Computed values

| Crystal | Case | Functional | Remark | Log10 of an upper bound on the high-pressure rate constant in s⁻¹ (200 °C) | Log10 of an upper bound on the high-pressure rate constant in s⁻¹ (300 °C) | Log10 of an upper bound on the high-pressure rate constant in s⁻¹ (400 °C) |
|---|---|---|---|---|---|---|
| the gas-phase reaction LaCl2(SH) → LaCl2 + SH | - | a collision-limit estimate on ωB97M(2)//PBE0-D3(BJ) | not checked against measurements | -26.1 | -18.6 | -13.3 |
| gas-phase reaction RuCp(allyl)(CO) → RuCp(allyl) + CO | - | a collision-limit estimate on ωB97M(2)//PBE0-D3(BJ) | not checked against measurements | -5.2 | -1.1 | 1.8 |
| gas-phase reaction IrBr2 → IrBr + Br | - | a collision-limit estimate on ωB97M-V//PBE0-D3(BJ) | not checked against measurements; spin-orbit coupling is treated only roughly | -19.1 | -12.8 | -8.4 |
| gas-phase reaction Ca(allyl)2 → Ca(allyl) + allyl | - | a collision-limit estimate on CCSD(T)//PBE0-D3(BJ) | not checked against measurements; the program warned about an electronic state | -8.6 | -3.8 | -0.4 |
| gas-phase reaction Fe(CO)4(NCMe) → Fe(CO)3(NCMe) + CO | NCMe: acetonitrile | a collision-limit estimate on PBE0-D3(BJ) | not checked against measurements; a ground state's spin is unsure | 7.4 | 9.5 | 11.0 |
| gas-phase reaction TiCl3(OSiMe3) → TiCl3 + OSiMe3 | - | a collision-limit estimate on PBE0-D3(BJ) | not checked against measurements | -31.4 | -22.7 | -16.6 |
| gas-phase reaction Sb(nPr)Cl2 → SbCl2 + nPr | - | a collision-limit estimate on ωB97M-V//PBE0-D3(BJ) | not checked against measurements | -6.3 | -1.8 | 1.4 |
| gas-phase reaction SiF(OMe)3 → Si(OMe)3 + F | - | a collision-limit estimate on r²SCAN-D4//PBE0-D3(BJ) | not checked against measurements | -55.8 | -43.0 | -34.0 |